Calculated properties

Crystal & Space group & Functional & Remark & Result \\
\hline
Y$_4$AuSeS$_2$ & P2/m, #10 & r2SCAN & - & stiffness matrix element C$_{11}$ 127 GPa; stiffness matrix element C$_{12}$ 45.8 GPa; stiffness matrix element C$_{13}$ 64.7 GPa; stiffness matrix element C$_{22}$ 140 GPa; stiffness matrix element C$_{23}$ 67.1 GPa; stiffness matrix element C$_{33}$ 115 GPa \\
Y$_2$AuP$_2$O & C2/m, #12 & r2SCAN & elastically unstable & stiffness matrix element C$_{44}$ 35.6 GPa; stiffness matrix element C$_{55}$ 15.9 GPa; stiffness matrix element C$_{66}$ 15.6 GPa; stiffness matrix element C$_{15}$ -23.3 GPa; stiffness matrix element C$_{25}$ 0.2 GPa; stiffness matrix element C$_{35}$ 2.9 GPa \\
FeAuO$_3$ (iron gold oxide) & C2/m, #12 & r2SCAN+U & - & stiffness matrix element C$_{11}$ 179 GPa; stiffness matrix element C$_{12}$ 149 GPa; stiffness matrix element C$_{13}$ 89.0 GPa; stiffness matrix element C$_{22}$ 354 GPa; stiffness matrix element C$_{23}$ 86.0 GPa; stiffness matrix element C$_{33}$ 233 GPa \\
CaWO$_4$ (calcium tungsten oxide) & I4$_1$/amd, #141 & r2SCAN & - & stiffness matrix element C$_{11}$ 155 GPa; stiffness matrix element C$_{12}$ 35.8 GPa; stiffness matrix element C$_{13}$ 47.7 GPa; stiffness matrix element C$_{33}$ 154 GPa; stiffness matrix element C$_{44}$ 24.2 GPa; stiffness matrix element C$_{66}$ 11.5 GPa \\
V6SnSb & Pm-3 & r2SCAN & - & stiffness matrix element C$_{11}$ 336 GPa; stiffness matrix element C$_{12}$ 104 GPa; stiffness matrix element C$_{44}$ 47.2 GPa \\
Al$_2$Ge$_2$O$_7$ & P2$_1$/c, #14 & r2SCAN & - & stiffness matrix element C$_{46}$ 7.6 GPa \\
SrZn(OH)4·H2O & P-1 & r2SCAN & - & stiffness matrix element C$_{44}$ 10.3 GPa; stiffness matrix element C$_{55}$ 13.9 GPa; stiffness matrix element C$_{66}$ 16.2 GPa; stiffness matrix element C$_{14}$ 1.1 GPa; stiffness matrix element C$_{15}$ 1.6 GPa; stiffness matrix element C$_{16}$ -0.2 GPa \\
Bi$_3$S$_4$ (bismuth sulfide) & R$\bar{3}$m, #166 & r2SCAN+rVV10 & elastically unstable & stiffness matrix element C$_{11}$ 56.9 GPa; stiffness matrix element C$_{12}$ 71.5 GPa; stiffness matrix element C$_{13}$ 26.9 GPa; stiffness matrix element C$_{33}$ 35.5 GPa; stiffness matrix element C$_{44}$ 17.7 GPa; stiffness matrix element C$_{14}$ 8.5 GPa \\
intermetallic BaCuZn & P$\bar{6}$m2, #187 & r2SCAN & - & stiffness matrix element C$_{11}$ 52.7 GPa; stiffness matrix element C$_{12}$ 40.5 GPa; stiffness matrix element C$_{13}$ 25.8 GPa; stiffness matrix element C$_{33}$ 43.3 GPa; stiffness matrix element C$_{44}$ 8.8 GPa \\
Pd$_{13}$Ge$_2$ (palladium germanide) & P$\bar{1}$, #2 & r2SCAN & - & stiffness matrix element C$_{11}$ 228 GPa; stiffness matrix element C$_{12}$ 140 GPa; stiffness matrix element C$_{13}$ 137 GPa; stiffness matrix element C$_{22}$ 220 GPa; stiffness matrix element C$_{23}$ 157 GPa; stiffness matrix element C$_{33}$ 193 GPa \\
BaMgO2 & Cmcm & r2SCAN & - & stiffness matrix element C$_{11}$ 177 GPa; stiffness matrix element C$_{12}$ 66.1 GPa; stiffness matrix element C$_{13}$ 45.2 GPa; stiffness matrix element C$_{22}$ 181 GPa; stiffness matrix element C$_{23}$ 49.5 GPa; stiffness matrix element C$_{33}$ 171 GPa \\
apatite-type barium chloride phosphate & - & r2SCAN & - & stiffness matrix element C$_{11}$ 101 GPa; stiffness matrix element C$_{12}$ 40.7 GPa; stiffness matrix element C$_{13}$ 49.1 GPa; stiffness matrix element C$_{33}$ 127 GPa; stiffness matrix element C$_{44}$ 33.9 GPa \\